| Crystal | Functional | Remark | Effective work function [eV] |
|---|---|---|---|
| Ir3Hf on a-Al2O3 | r2SCAN | a learned potential made the glass; this method failed a lab check: effective work function on HfO₂ | 4.604 |
| largely disordered Zr3Ru on a-HfSiO4, with 2 interfacial O atoms per nm² | r2SCAN | a learned potential made the glass; this method failed its lab check | 3.518 |
| largely disordered AlPb on a-Al2O3, with 4.5 interfacial O atoms per nm² | r2SCAN | a learned potential made the glass; this method failed its lab check | 4.421 |
| TaZn on amorphous Al2O3 | r2SCAN | a learned potential made the glass; this method failed a lab check: effective work function on HfO₂ | 3.954 |